{"formula": "interface between Pt(001) and ScPO4(100) (zircon structure)", "xc": "r2SCAN+rVV10 with HSE06 band edges", "electron barrier [eV]": 2.94}
{"formula": "R-3m PtCoO2(0001) on Pn-3m SiC2N4(111)", "xc": "r2SCAN+rVV10 with HSE06 band edges", "remark": "this method failed a lab check: a barrier's change between two metals on one substrate", "electron barrier [eV]": 3.51, "hole barrier [eV]": 2.06}
{"formula": "hexagonal WB2(10-12)/tetragonal NaMgAs(001) Schottky contact", "xc": "r2SCAN+rVV10 with HSE06 band edges", "remark": "this method failed a lab check: a barrier's change between two metals on one substrate", "electron barrier [eV]": 1.21, "hole barrier [eV]": 0.550}
{"formula": "fcc Pd(110)/tetragonal Ga2Te5(101) Schottky contact", "xc": "r2SCAN+rVV10 with HSE06 band edges", "remark": "this method failed a lab check: a barrier's change between two metals on one substrate", "electron barrier [eV]": 0.888, "hole barrier [eV]": 0.608}
{"formula": "rock-salt HoAs(100)/cubic HfPdSn(100) Schottky contact", "xc": "r2SCAN+rVV10 with HSE06 band edges", "remark": "this method failed a lab check: a barrier's change between two metals on one substrate; 4f levels left out", "electron barrier [eV]": 0.287, "hole barrier [eV]": 0.294}
{"formula": "monolayer MoSe2 on ZrTe2", "xc": "r2SCAN+rVV10 with HSE06 band edges", "remark": "this method failed a lab check: a barrier's change between two contacts, against spectra", "electron barrier [eV]": 1.16, "hole barrier [eV]": 0.647}
{"formula": "fcc Pt(111)/trigonal SnSe2(0001) Schottky contact", "xc": "r2SCAN+rVV10 with HSE06 band edges", "remark": "this method failed a lab check: a barrier's change between two metals on one substrate", "electron barrier [eV]": 0.149, "hole barrier [eV]": 1.12}
{"formula": "Ru2Si on GaP(001)", "xc": "r2SCAN with HSE06 band edges", "remark": "this method failed a lab check: a barrier's change between two contacts on one III–V crystal; this method failed a lab check: a barrier's change between two nitrides or other such compounds on Si or Ge", "electron barrier [eV]": 1.30, "hole barrier [eV]": 0.937}
{"formula": "P-3m1 Ta2C(0001) on P4/nmm BiOF(001)", "xc": "r2SCAN+rVV10 with HSE06 band edges", "remark": "this method failed a lab check: a barrier's change between two metals on one substrate", "electron barrier [eV]": 0.458, "hole barrier [eV]": 3.75}
{"formula": "body-centered tetragonal In(110)/monoclinic In2Ge2O7(010) Schottky contact", "xc": "r2SCAN+rVV10 with HSE06 band edges", "remark": "this method failed a lab check: a barrier's change between two metals on one substrate", "electron barrier [eV]": 0.212, "hole barrier [eV]": 3.67}
{"formula": "interface between Pt3Sn(111) and SnO2-terminated BaSnO3(001) (cubic perovskite structure)", "xc": "r2SCAN+rVV10 with HSE06 band edges", "electron barrier [eV]": 0.548}
{"formula": "cubic NdB6(111)/α-CdP2(110) Schottky contact", "xc": "r2SCAN+rVV10 with HSE06 band edges", "remark": "this method failed a lab check: a barrier's change between two metals on one substrate; 4f levels left out", "electron barrier [eV]": 0.808, "hole barrier [eV]": 1.31}